Computed values

crystal; symmetry; system; functional; remark; work function [eV]; lab value
hexagonal Al1 C1 Mo1 Ti1; P63mc; (11-20) surface, t_film = 6.0 Å; HSE06; -; 3.59; -
hexagonal Ba1 P1 Pd1; P63/mmc; (11-20) surface, t_film = 10.4 Å; r2SCAN+SOC; -; 3.11; -
monoclinic Au1 Pt2 Zn6; C2/m; (0 1 0) surface, t_film = 3.8 Å; HSE06; -; 4.00; -
orthorhombic In2 Pt3 Sb1; Cmcm; (0 1 0) surface, t_film = 10.6 Å; HSE06; -; 4.34; -
monoclinic O3 Ti1 V1; P21/m; (1 1 0) surface, t_film = 9.8 Å; PBEsol; -; 3.22; -
TiCo2NiSi2; Pmn21; (100) surface, 7.2 Å film; HSE06; -; 4.71; -
MoAlSb; -; (100) film, about 9 Å thick, with Ga for the outermost Al; PBEsol; -; 4.49; -
rhombohedral As1 Ba2 Pd6 Si1; R-3m; (11-20) surface, t_film = 10.0 Å; PBEsol; -; 3.94; -
Pt2Pd8Bi; C2/m; (100) surface, 6.9 Å film; r²SCAN; -; 5.16; -
tetragonal Co1 Mo2 Ni1; I4/mmm; (1 0 0) surface, t_film = 3.7 Å; r²SCAN; -; 4.35; -
trigonal Al1 Au2 Mg1 Zn1; P3m1; (11-20) surface, t_film = 4.4 Å; LDA; -; 4.11; -
Al1 Ir1 Mo1; -; (001) film, approximately 11 Å in thickness, {10-10}-oriented in the parent hexagonal frame, ruthenium in place of the outermost aluminum; r²SCAN; doubtful; 4.87; -
Ti2Si; P63/mmc; (10-10) surface, 3.8 Å film; LDA; -; 4.12; -
V2Al3; P4132; (110) surface, 9.4 Å film; r²SCAN; -; 4.27; -
Ge1 Ru2 Si1 Y1; -; (100) film, thickness ≈ 8 Å, Co substituted for the outermost Ru; HSE06; doubtful: this k-mesh is coarse for a metal; 3.94; -
hcp Ba; P63/mmc; (10-10) surface, 3.8 Å film; HSE06; -; 2.37; Ba (Im-3m): work function 2.5 eV (approximate value, photoelectric)
rhombohedral C1 Ge1 Pb2; R3m; (11-20) surface, t_film = 6.1 Å; LDA; -; 3.58; -
cubic Al3 Dy1; Pm-3m; (1 1 1) surface, t_film = 7.3 Å; PBEsol; -; 3.85; -
tetragonal Fe1 Ti2; I4/mmm; (1 1 0) surface, t_film = 6.3 Å; LDA; -; 4.14; -
Ag2Cu3; I4/mmm; (101) surface, 8.2 Å film; LDA; -; 4.71; -
trigonal Pd1 Pt2 Sn6; P-3m1; (10-10) surface, t_film = 7.9 Å; HSE06; -; 4.45; -
Ti5TaIn4; P4/mmm; (110) surface, 8.3 Å film; HSE06; -; 4.34; -
Au8Ga3Sn2; C2/m; (100) surface, 6.7 Å film; r²SCAN; -; 4.53; -
tetragonal Ge2 Sc1 Y2; P4/mbm; (1 0 1) surface, t_film = 9.1 Å; PBEsol; -; 3.30; -
Zr2TiRuN4; P21/m; (010) surface, 6.4 Å film; r²SCAN; -; 3.25; -
monoclinic Ba1 Ca1 Ni1; P21/m; (0 1 0) surface, t_film = 6.2 Å; PBEsol; -; 2.50; -
hexagonal Sb1 Sc2 Te1; P63/mmc; (11-20) surface, t_film = 8.2 Å; r²SCAN; -; 3.95; -
In3 Ir2 Sc3; -; (10-10) film, slab thickness of about 13 Å, indexed in the ordered cell, Sc atoms nearest the surface replaced with Y; r²SCAN; -; 3.20; -
tetragonal Ag1 Cu5 Ni1; I4mm; (1 0 0) surface, t_film = 6.6 Å; LDA; -; 4.74; -
tetragonal Al8 Cr1; I4/mmm; (0 0 1) surface, t_film = 5.9 Å; r²SCAN; -; 4.46; -
WPt2Ge3; Pmc21; (110) surface, 10.1 Å film; HSE12s; -; 4.77; -
rhombohedral Ba2 Ga1 Pt1; R3m; (11-20) surface, t_film = 4.5 Å; PBEsol; -; 2.50; -